DFT results

## AlS8W4 in F-43m, cubic
PET-OMat-S (machine-learned potential) results
min. optical phonon freq. at Γ (imag. as negative): 98.40 cm⁻¹

## silver indium selenide in P4/mmm, tetragonal
PBE results
average DOS within approximately ±0.2 eV of the Fermi level: 0.417 states/eV per atom